Calculated properties

| crystal | case | method | remark | thermodynamic energy threshold E_thr at 0 K [eV] |
|---|---|---|---|---|
| the gas-phase dissociative electron attachment e⁻ + C2F5Cl → CF3CFCl + F⁻ | parent molecule: chloropentafluoroethane | CCSD(T)//ωB97X-D3(BJ) | not checked against measurements | 1.63 |
| gas-phase dissociative ionization e⁻ + GaCl(NMe3) → Ga(NMe3)⁺ + Cl + 2 e⁻ | - | CCSD(T)//ωB97X-D3(BJ) | not checked against measurements | 9.50 |
| the gas-phase dissociative ionization e⁻ + C4H2 → CHCCC⁺ + H + 2 e⁻ | parent molecule: butadiyne | B2GP-PLYP-D3(BJ)//ωB97X-D3(BJ) | this method's mean absolute error is over its lab check's limit; spin-contaminated | 15.80 |
| reaction SiH2I2(g) + e⁻ → SiH2I(g) + I⁻(g) | - | PBE0-D3(BJ)//ωB97X-D3(BJ) | not checked against measurements | 0.08 |
| the gas-phase dissociative electron attachment e⁻ + EtSH → C2H5 + SH⁻ | parent molecule: ethanethiol | B2GP-PLYP-D3(BJ)//ωB97X-D3(BJ) | not checked against measurements | 0.84 |
| reaction PtO2(g) + e⁻ → PtO(g) + O⁻(g) | - | B2GP-PLYP-D3(BJ)//ωB97X-D3(BJ) | not checked against measurements | 4.00 |
| ion-pair process e⁻ + MnCl(CO)5 → [MnCl(CO)4]⁻ + [CO]⁺ + e⁻ (gas phase) | - | PBE0-D3(BJ)//ωB97X-D3(BJ) | not checked against measurements | 12.77 |
| the gas-phase ion-pair formation e⁻ + iPr-amd → CH3CNCH(CH3)2⁺ + NiPr⁻ + e⁻ | parent molecule: the neutral radical of the N,N'-diisopropylacetamidinato ligand | ωB97M-V//ωB97X-D3(BJ) | not checked against measurements | 8.60 |
| gas-phase dissociative electron attachment e⁻ + SnMe(OH) → Sn(OH)⁻ + CH3 | - | CCSD(T)//ωB97X-D3(BJ) | not checked against measurements | 1.60 |
| process e⁻ + Ni(CO)2(PF3) → Ni(CO)2⁻ + PF3 (DEA, gas phase) | - | PBE0-D3(BJ)//ωB97X-D3(BJ) | not checked against measurements; the double hybrid and the other functionals disagree | 0.65 |
| gas-phase dissociative electron attachment e⁻ + ZrCpCl3 → ZrCl3 + Cp⁻ | - | B2GP-PLYP-D3(BJ)//ωB97X-D3(BJ) | not checked against measurements | 2.60 |
| gas-phase dissociative electron attachment e⁻ + SnMe2(NMe2) → SnMe2⁻ + NMe2 | - | PBE0-D3(BJ)//ωB97X-D3(BJ) | not checked against measurements | 0.78 |